First-principles data

At the HSE06 level, a C–vacancy defect pair (C_Al–v_Al) in sapphire (Al2O3) (charge 0, spin 1, about C1 symmetry, nucleus: O with 4 Al at 1.86 to 2.04 Å, 9.98 Å from the atom with the most spin) (remark: the ground state is unsure) shows a ¹⁷O A_iso of -13.7 MHz, an A_dip(¹⁷O) (A∥ = A_iso + 2A_dip) of -11.1 MHz, an electric quadrupole interaction constant eQV_zz/h of O-17 of 3.16 MHz, an asymmetry parameter η of 0.59, a Voronoi atomic spin population ρ of 0.126 electrons and a spin-up minus spin-down s occupation in the atom's PAW sphere of 0.004 electrons.
At the DD-PBE0 on HSE06 geometries level, an In–Sn defect pair (In_Hf–Sn_Hf) in m-HfO2 (charge 0, spin 1/2, about C1 symmetry, nucleus: O with 2 Hf at 2.14 to 2.22 Å and 1 In at 2.22 Å, with the most spin) (remark: a lower, rearranged state exists) shows a ¹⁷O A_iso of -43.5 MHz, an A_dip(¹⁷O) (A∥ = A_iso + 2A_dip) of -121 MHz, an electric quadrupole interaction constant eQV_zz/h of O-17 of -13.8 MHz and a Voronoi atomic spin population ρ of 0.818 electrons.
At the HSE06 level, a C–Ge defect pair (C_O–Ge_Zr) in baddeleyite (ZrO2) (charge -1, spin 1/2, on the O site with 4 Zr at a mean 2.21 Å, about C1 symmetry, nucleus: O with 3 Zr at 2.08 to 2.15 Å, 2.61 Å from the atom with the most spin) (remark: this charge is never the stable one) shows a ¹⁷O A_iso of -23.9 MHz, an A_dip(¹⁷O) (A∥ = A_iso + 2A_dip) of -11.1 MHz, an electric quadrupole interaction constant eQV_zz/h of O-17 of 1.47 MHz, an asymmetry parameter η of 0.61, a Voronoi atomic spin population ρ of 0.069 electrons and a spin-up minus spin-down s occupation in the atom's PAW sphere of 0.003 electrons.